| Compound | Space group | Case | Functional | Remark | Result |
|---|---|---|---|---|---|
| tetragonal La2Zn4Ga3Sn | P-4m2, no. 115 | neutral vacancy on the zinc sublattice (site 3 of 3), 30-atom supercell, referenced to the pure elements | HSE06 | doubtful: it includes the strain energy of another functional's geometry | E_f 0.4 eV |
| (110)-oriented tetragonal MgSc2Ni surface | P4/mmm, no. 123 | 9.0 Å thick layer | HSE06 | - | density of states within about 0.2 eV of the Fermi energy 0.684 states/eV per atom |
| orthorhombic ordered In0.25Ga0.25Al0.5Sb | Amm2, no. 38 | neutral gallium on the aluminum site (site 2 of 2), 32-atom supercell, referenced to the pure elements | r2SCAN | - | E_f 0.1 eV |
| monoclinic MgWO4 | - | yttrium-for-tungsten substitution, 1/8 substitution | PBEsol | - | cell spin magnetic moment 3 μB; highest spin magnetic moment among all atomic sites 0.632 μB |
| (101)-oriented gamma-SrRh2As2 surface | - | 11.4 Å thick layer | HSE06 | doubtful: it includes the strain energy of another functional's geometry | surface energy γ 0.8 J m-2 |
| tetragonal TiNbRu6 | P4/mmm, no. 123 | neutral titanium on the ruthenium site (next to 8 Ru and 4 Ti), 32-atom supercell, referenced to the pure elements | MS1 | doubtful: it includes the strain energy of another functional's geometry | E_f -0.8 eV |
| (001)-oriented monoclinic KNaZnSe2 surface | C2/c, no. 15 | 10.8 Å thick layer | LDA | - | ionization energy 4.5 eV |
| breyite (CaSiO3) | P-1, no. 2 | - | M05-2X | - | calculated largest eigenvalue gap in the neighborhood of the Fermi level 9.709 eV; calculated E_LUMO − E_HOMO 9.709 eV |
| (101)-oriented tetragonal NbPt3Al2 surface | P4/mmm, no. 123 | 10.9 Å thick layer | r2SCAN | - | mean nearest-neighbour distance 2.582 Å; film thickness measured between the outermost atomic centers 10.47 Å; shortest interatomic contact 2.499 Å |
| orthorhombic CeY2Cd9 | Immm, no. 71 | - | PBEsol | - | net magnetization 0.1 Bohr magnetons per atom |
| (11-20)-oriented rhombohedral RbAlSbH surface | R3m, no. 160 | 4.4 Å thick layer | TASK | - | calculated lowest direct bandgap 2.609 eV |
| tetragonal TiNb2Ru6Al3 | I4/mmm, no. 139 | neutral ruthenium on the niobium site, 24-atom supercell, referenced to the pure elements | HSE06 | doubtful: it includes the strain energy of another functional's geometry | E_f 2.9 eV |
| (100)-oriented tetragonal Sc2Ti2Sn2O surface | I4/mmm, no. 139 | 8.2 Å thick layer | PBEsol | - | surface energy γ 1.5 J m-2 |
| MnCo5 | P4/mmm | (110) surface, 6.9 Å film | HSE06 | doubtful | density of states within about 0.2 eV of the Fermi energy 0.198 states/eV per atom |
| Cu2Zn3 | Fdd2 | (100) surface, 8.7 Å film | HSEsol | doubtful: it includes the strain energy of another functional's geometry | surface energy γ 1.2 J m-2 |
| monoclinic NaFeS2O8 | C2/m, no. 12 | neutral hydrogen in an interstitial position, simulation box of 36 atoms | r2SCAN+rVV10 | not the ground state | cell spin magnetic moment 14 μB; highest spin magnetic moment among all atomic sites 3.937 μB |
| (10-10)-oriented hexagonal IrNi5 surface | P-62m, no. 189 | 7.5 Å thick layer | LDA | - | work function Φ 4.8 eV |
| ZrV2 | P63/mmc | (10-10) surface, 4.5 Å film | vdW-DF2 | doubtful: it includes the strain energy of another functional's geometry | surface energy γ 1.9 J m-2 |
| (100)-oriented tetragonal Cu3SbTe4 surface | I-42m, no. 121 | 6.0 Å thick layer | HISS | - | density of states within about 0.2 eV of the Fermi energy 0.320 states/eV per atom |
| cubic Y3UBi4 | Pm-3m, no. 221 | - | PBEsol | - | UBi–YBi mixing energy (Fm-3m endmembers as reference) 10.44 meV/atom; Poisson's ratio νH in the Hill approximation 0.292; polycrystalline longitudinal sound velocity 3.305 km/s; transverse sound velocity vt of the polycrystalline aggregate 1.792 km/s; Debye temperature derived from elastic moduli 190.8 K |
| trigonal Zr3SSe3Te2 | P3m1, no. 156 | antimony-for-tellurium substitution (site 1 of 2), 1/8 substitution | r2SCAN+SOC | doubtful: it includes the strain energy of another functional's geometry | substitutional energy 1.5 eV |
| MoCo2Pt | - | slab cut parallel to the (100) plane, slab thickness of about 7 Å | PBEsol | - | work function Φ 5.0 eV |
| tetragonal RuAl2 | I4/mmm, no. 139 | nickel-for-aluminum substitution, 1/18 substitution | r2SCAN | doubtful | substitutional energy 1.3 eV |
| Ba2Pd3Ga4Sn | C222 | neutral H interstitial, 30-atom cell | HISS | - | density of states within about 0.4 eV of the Fermi energy 0.382 states/eV per atom |
| (010)-oriented orthorhombic Nb5Al surface | Cmmm, no. 65 | 13.6 Å thick layer | LDA | doubtful: it includes the strain energy of another functional's geometry | surface energy γ 2.9 J m-2 |
| (11-20)-oriented rhombohedral YInSe2 surface | R3m, no. 160 | 6.1 Å thick layer | PBEsol | - | surface energy γ 0.6 J m-2 |
| Cu3InSe4 | I-42m | (100) surface, 5.6 Å film | SevenNet-0 (machine-learned potential) | - | surface energy γ 0.6 J m-2 |
| CdHg3BeSTe4 | Pm | - | r2SCAN | - | Cd4BeSTe4–Hg4BeSTe4 mixing energy (R3m endmembers as reference) 6.319 meV/atom |
| orthorhombic Ta4Nb5W | Amm2, no. 38 | - | HSE06 | - | volume 18 A^3/atom |
| (100)-oriented tetragonal CeCu2Si2 surface | I4/mmm, no. 139 | 4.0 Å thick layer | MACE-MPA-0 (machine-learned potential) | - | surface energy γ 1.4 J m-2 |
| YHf5N6 | C2/m | - | vdW-DF-cx | - | density of states within about 0.4 eV of the Fermi energy 0.268 states/eV per atom |
| HfPo | P63/mmc | (11-20) surface, 3.7 Å film | r2SCAN | - | work function Φ 3.6 eV |